Simulation summary

crystal  space group  case  theory  remark  result
CoPd2Si  Pnma  (010) slab  DFT (r2SCAN)  -  surface energy per unit area 1.75 J m⁻²
RbFeO2  P-62c  -  DFT (r2SCAN)  -  formation energy from the elements -1.75 eV per atom
Sb2Si3S6  P-1  -  r²SCAN+rVV10  -  volume per atom 27.2 Å³ per atom
Pd7Co2V2Li  P4/mmm  -  DFT (PBEsol)  the magnetic order is undecided  maximum local magnetic moment 1.35 Bohr magnetons; saturation magnetization 0.14 T; abs((N_↑ − N_↓)/(N_↑ + N_↓)) at E_F 56 %
CrCaAs  P4/nmm  -  DFT (r2SCAN)  -  G 42 GPa; elastic modulus 102 GPa
C14H6N6Se  P-1  -  rev-vdW-DF2  -  formation energy from the elements 0.16 eV per atom
YSc(BO3)2  R-3  -  DFT (r2SCAN)  -  calculated density 3.83 g/cm^3; decomposition energy (negative if stable) 11 meV atom⁻¹; atomisation energy per atom 7.07 eV per atom
AgRb3O  Pm-3m  -  hybrid DFT (HSE06)  -  calculated lowest direct bandgap 1.07 eV
WV6Y  P4/nmm  -  DFT (r2SCAN)  -  volume per atom 16.0 Å³ per atom
TiCF7  P2  -  r²SCAN+U+rVV10  -  calculated density 2.69 g/cm^3; decomposition energy (negative if stable) 30 meV atom⁻¹
Rh2CoFe3  P-3m1  -  r²SCAN+rVV10  -  maximum local magnetic moment 3.32 Bohr magnetons; saturation magnetization 2.08 T; abs((N_↑ − N_↓)/(N_↑ + N_↓)) at E_F 61 %; energy change from FM to the most stable non-FM ordering 142 meV per magnetic atom
NiPd2Zn  Fm-3m  -  DFT (r2SCAN)  -  calculated density 10.42 g/cm^3; decomposition energy (negative if stable) 76 meV atom⁻¹; density of states at the Fermi energy 0.72 per eV per atom
Ga2AlAs3  Imm2  carriers: electrons  hybrid DFT (HSE06)  -  effective mass m* of electrons along the axis of smallest mass from the HSE06 hybrid functional 0.09 m_e; m_e* (HSE06, heaviest direction) 0.10 m_e; assured DOS mass m_d* for electrons from HSE06 0.09 m_e; N_v*K* (electrons, HSE06) 0.9; assured HSE06 conduction-band complexity factor 0.9; minimum vertical separation between the two lowest conduction bands near the CBM (HSE06) 1.05 eV
W2InN5  P42/mnm  -  DFT (r2SCAN)  -  magnetization M 0.00 μ_B/atom
Lu2CaSrO5  Cmc21  -  DFT (r2SCAN)  -  formation energy from the elements -3.50 eV per atom
Ti3SiN2  P63/mmc  -  r²SCAN+DMFT at 600 K with a fixed double counting  -  proportion of states on the magnetic ions at the poorer edge of the DMFT band gap, defined as 0 if the gap is absent or set by a broad band 0.00 %